[DFT (LDA)] ScSeCl, neutral Cl-on-Se antisite in a sheet, 36-atom cell (remark: doubtful): electron work function = 4.98 eV
[DFT-PBEsol] La2Rh2Pd (space group P4/mbm) (remark: doubtful: the cell is unstable against strain in DFT): C11 = 98.67 GPa, C12 = 139.4 GPa, C13 = 78.47 GPa, C33 = 134.9 GPa, C44 = 15.83 GPa
[PET-OMat-S (machine-learned potential)] Nb2WRh3Al6 (space group Cmmm, #65): V/N = 15.0 Å³/atom
[DFT-r2SCAN] CaY2O2(100) slab (space group I4/mmm, #139), 7.8 Å thick film: electron work function = 2.73 eV